Calculated properties

We ran OFR2 on NbCr2Se6 [C2/m] (remark: doubtful: it includes the strain energy of another functional's geometry) and found that its heat of formation is -0.69 eV atom⁻¹. We ran DFT (LDA) on a nanosheet of AlPSiS [P3m1] (2 layers) and found that its directional harmonic mean hole mass ⟨1/mh*⟩⁻¹ is 3.579 m_0. We ran DFT (r2SCAN) on Ca4AuAg2 [R-3m] and found that its D(E) averaged from about 0.4 eV below to about 0.4 eV above EF is 0.654 states/eV per atom. We ran PET-OMat-S (machine-learned potential) on Co3Ir6Sc2Zr [C2/m] and found that its heat of formation is -0.48 eV atom⁻¹. When ScSr2O3Cl [P4/nmm] is calculated with DFT (r2SCAN), the directional harmonic mean hole mass ⟨1/mh*⟩⁻¹ is 1.701 m_0. When the (100) surface of BiF3 [Pnma] (6.5 Å film) is calculated with DFT-PBEsol, the surface formation energy is 0.46 J m⁻². In experiments on undoped ZnO (zinc blende, F-43m), the band gap is 3.27 eV. We ran hybrid DFT (HSE06) on lead at the zinc position (Pb_Zn) in ZnO [F-43m] (6.25% Pb) and found that its calculated largest gap near EF is 2.239 eV and its calculated HOMO-LUMO energy gap ΔEHL is 2.239 eV. We ran PET-MAD-S 1.6 (machine-learned potential) on germanium at the antimony position (Ge_Sb) (site 6 of 8) in ordered In0.75Al0.25Sb [Cm] (1 in 16) and found that its substitution energy E_sub is 0.71 eV. When Ga4Al3MnCo8 [Pm-3m] is calculated with hybrid DFT (HSE06), the net magnetization is 0.62 Bohr magnetons per atom. When RhIrSr6C6P4N2 [Pm] is calculated with PET-OMat-S (machine-learned potential), the aggregate shear-wave velocity VS is 1.988 km/s and the θD from elastic constants is 235.8 K. We ran vdW-DF-cx on a (001) slab of SnHgK2Se4 [I-42m] (10.4 Å film) and found that its VBM depth below vacuum is 5.44 eV. We ran DFT-PBEsol on W2Co3Pt4 [C2/m] and found that its net magnetization is 0.30 Bohr magnetons per atom.